Simulation summary

r2SCAN predicts that Ti₂Cu₃Ag₃ intermetallic (Pmm2) (1/1 SL) has a ρ_calc of 8.507 g/cm³, a nearest-neighbor distance averaged over all atoms of 2.679 angstrom, a lattice constant a of 4.479 angstrom, a b-axis lattice constant of 5.703 angstrom, a c lattice constant of 4.661 angstrom and an average distance from Cu to its 12 nearest neighbors of 2.754 angstrom.
LDA predicts that Li₄AgAuSb₂ (lithium silver gold antimonide) (P-4m2) (1/1 SL) (remark: doubtful: it includes the strain energy of another functional's geometry) has an E_f of -0.53 eV atom⁻¹.
SevenNet-l3i5 (machine-learned potential) gives ordered Zr₀.₅Ti₀.₅Nb₂Cd (P-4m2) (1/1 SL) a bulk modulus B of 142 GPa.
rMS-RPBEl gives LuCuSi (lutetium copper silicide) (P6₃/mmc) a near-Fermi-level density of states (DOS, window half-width ≈ 0.4 eV) of 0.386 states/eV per atom.
MACE-MPA-0 (machine-learned potential) gives rock-salt InSe a volume of 26.5 Å³/atom.
r²SCAN+D3(BJ) predicts that ordered SnS₀.₅Se₁.₂₅Te₀.₂₅ (P3m1) has a volume of 26.2 Å³/atom.
PET-OMat-S (machine-learned potential) predicts that ZnSnTe₂ (zinc tin telluride) (R-3m) (1/1 SL) has a volume of 28.0 Å³/atom.
HSE06 gives ordered Cr₂As₀.₅P₀.₅ (P4/mmm) (1/1 SL) (remark: not the ground state) a near-Fermi-level density of states (DOS, window half-width ≈ 0.4 eV) of 0.300 states/eV per atom, a spin polarization near the Fermi level of -41.85 % and a maximum local spin moment of 3.104 Bohr magnetons.
SevenNet-0 (machine-learned potential) gives ScInNb2O8 (P2) (1 + 1 superlattice) a volume of 12.4 Å³/atom.
MS0 predicts that Hf₄RuRh₃ intermetallic (Amm2) has a near-Fermi-level density of states (DOS, window half-width ≈ 0.4 eV) of 0.413 states/eV per atom.
r2SCAN predicts that ordered ZrTe₀.₅Se₀.₅ (Pmc2₁) (1/1 SL) has a theoretical band gap E_g of 0.00 eV.
PBEsol predicts that Mo₂NbZrSiGe (P2₁) (2/2 SL) has an E_f of -0.58 eV atom⁻¹.